Simulation summary

When an In atom (bonded to 6 O; 2.66 Å from the defect) (the higher in shift of 2 such) at an O vacancy holding two H (charge +2; as one H on metal and a hydroxyl; the missing O was bonded to 4 In; nearest metals In at 2.0 Å, In at 2.3 Å, In at 2.4 Å, In at 3.0 Å and In at 3.7 Å) in amorphous In2O3 (a-In2O3) is calculated with r2SCAN (remark: not checked against measurements; a learned potential made the glass; without the cell's charged background, about 0.2 eV higher per unit of positive charge; with the core hole its sign may differ), the In 1s binding energy shift without final-state effects, relative to the In average in the defect-free film is 0.33 eV and the change in the atom's initial-state In 1s binding energy on introducing the defect is 0.29 eV.